1. Sr$_{2}$MgSbO$_{5}$F(10-1) surface (space group Pc, no. 7): r2SCAN meta-GGA surface energy γ 1.15 J/m²
2. HfFeSn (space group P63mc): r2SCAN meta-GGA ρ$_{calc}$ 10.48 g/cm^3, energy above the lowest-energy combination of other phases 59 meV/atom, energy of cohesion 4.98 eV/atom, N(E$_{F}$) 0.39 per eV per atom
3. CaNi3Zn8 (space group I41/amd): r2SCAN meta-GGA G 42 GPa, Young modulus 110 GPa
4. CsKIn$_{2}$F$_{6}$ (space group Pmn2$_{1}$, no. 31): r2SCAN+rVV10 G 15 GPa, Young modulus 39 GPa
5. Pt$_{2}$Br$_{3}$F$_{5}$ (space group P2/c, no. 13): rev-vdW-DF2 volume 18.8 Å³/atom
6. Ba$_{3}$HgMn$_{2}$(SO$_{4}$)$_{6}$ (space group P312, no. 149): r2SCAN+U (remark: the magnetic order is undecided) largest atomic magnetic moment 4.33 μB, saturation magnetisation μ_0M_s 0.22 T, energy by which FM order is favored over the best competing order 0.0 meV per magnetic atom
7. InGeSiSb (space group Cc, no. 9): r2SCAN meta-GGA total magnetic moment per atom 0.00 μB per atom
8. HfH$_{2}$S(011) surface (space group Pmmn, no. 59): r2SCAN meta-GGA surface energy γ 0.62 J/m²
9. LiMgMn2Te4 (space group I-4): r2SCAN meta-GGA largest atomic magnetic moment 4.28 μB, saturation magnetisation μ_0M_s 0.41 T, abs((N_↑ − N_↓)/(N_↑ + N_↓)) at E$_{F}$ 100 %, energy by which FM order is favored over the best competing order 37 meV per magnetic atom
10. orthorhombic Pr$_{2}$SiO$_{4}$Te: the study of doping limits (r2SCAN, against HSE06's band edges) p-type pinning energy relative to the VBM -0.06 eV, n-type dopability limit below the conduction-band minimum (CBM) 0.47 eV
11. Sc$_{2}$ON (space group I4$_{1}$/amd, no. 141): r2SCAN meta-GGA volume 11.2 Å³/atom
12. zinc metagermanate (space group C2/m, no. 12): DFT (PBEsol) G 52 GPa, Young modulus 136 GPa